1. Ba/W co-substituted Pca2₁ ZrO2 (Ba on 6.25% of cation sites, W on 6.25% of cation sites), fully relaxed, one Zr28Ba2W2O64 SQS, lowest unconstrained polarization switching pathway found for 32 f.u.: HSE06 on r²SCAN+rVV10 geometries calculated band gap (at the transition state) 4.14 eV